Simulation summary

tetragonal ordered Mg0.8Zn0.2Rh(110) (P4/mmm, No. 123) (8.7 Å film) was studied in r²SCAN, where its workfunction equals 4.38 eV.

Within LDA, the (0001) surface of Ta2W2Mo (R-3m) (13.7 Å film) is found to have a workfunction of 3.59 eV.

The (010) surface of Sr3Al2Si2 (Immm) (4.8 Å film) was studied in HSEsol, where its workfunction equals 2.40 eV.

Within GGA-PBEsol, a (10-10)-oriented film of CrGe (chromium monogermanide) (about 12 Å thick, with Ga for the outermost Ge) is found to have a workfunction of 4.63 eV.

monoclinic Zr3Nb2N5(100) (C2/m, No. 12) (13.8 Å film) was studied in r2SCAN+D3(BJ)-ATM+SOC, where its workfunction equals 4.54 eV.

Within GGA-PBEsol, the (11-20) surface of Ta2TiSiC4 (P3m1) (8.2 Å film) is found to have a workfunction of 3.94 eV.

monoclinic Ba4Sr2Ca3(100) (C2/m, No. 12) (9.4 Å film) was studied in HSE, where its workfunction equals 2.29 eV.

Within r²SCAN, orthorhombic Mn3P(001) (Cmcm, No. 63) (5.2 Å film) (remark: not the ground state) is found to have a workfunction of 3.88 eV.

A sheet of TiS5 (Cmcm) (2 layers) was studied in r2SCAN+D3(BJ) (remark: doubtful), where its workfunction equals 5.24 eV.

rhombohedral Mo4C3(11-20) (R3m, No. 160) (6.0 Å film) was studied in HSE, where its workfunction equals 4.27 eV.

The (001) surface of OsAl2 (I4/mmm) (12.4 Å film) was studied in r²SCAN, where its workfunction equals 3.10 eV.

hexagonal SrAuAs(11-20) (P-6m2, No. 187) (6.6 Å film) was studied in r²SCAN, where its workfunction equals 3.59 eV.

Within GGA-PBEsol, cubic MgTaRuIr(110) (F-43m, No. 216) (15.4 Å film) is found to have a workfunction of 4.51 eV.

Within r2SCAN+SOC, monoclinic Hf3PTe3(010) (P2_1/m, No. 11) (9.6 Å film) is found to have a workfunction of 4.20 eV.

tetragonal Hf4PdCu(110) (P4/mmm, No. 123) (9.0 Å film) was studied in r²SCAN, where its workfunction equals 3.83 eV.

tetragonal NbGeAs(100) (P4/nmm, No. 129) (5.3 Å film) was studied in r2SCAN+D3(BJ), where its workfunction equals 4.59 eV.

monoclinic NbV6Mo2(100) (C2/m, No. 12) (9.1 Å film) was studied in r²SCAN, where its workfunction equals 3.98 eV.

tetragonal Ni7Al(100) (I4/mmm, No. 139) (5.2 Å film) was studied in HSE (remark: doubtful: the cells may be in different spin or electronic states, so their differences needn't come from the stated change), where its workfunction equals 4.26 eV.

Within BEEF-vdW, a neutral fluorine vacancy (site 1 of 6) in a sheet of ZnBi2F12 (30-atom cell) (remark: doubtful) is found to have a workfunction of 8.65 eV.

Within r²SCAN, the (110) facet of monoclinic V3S4 (trivanadium tetrasulfide) (C2/m, No. 12) (9.2 Å film) (remark: not the ground state; doubtful) is found to have a workfunction of 4.96 eV.

A (100)-oriented film of TiIrAl2 (about 8 Å thick, with Ge for the outermost Al) was studied in r²SCAN, where its workfunction equals 4.35 eV.

A (001)-oriented film of Ta4Au (about 11 Å thick ({110} on the underlying cubic axes), with V for the outermost Ta) was studied in GGA-PBEsol, where its workfunction equals 4.42 eV.

tetragonal ordered W0.625Mo0.375(110) (P4/mmm, No. 123) (4.4 Å film) was studied in WC, where its workfunction equals 4.28 eV.

Within r²SCAN, orthorhombic CaAu2Al(100) (Pnma, No. 62) (11.2 Å film) is found to have a workfunction of 4.25 eV.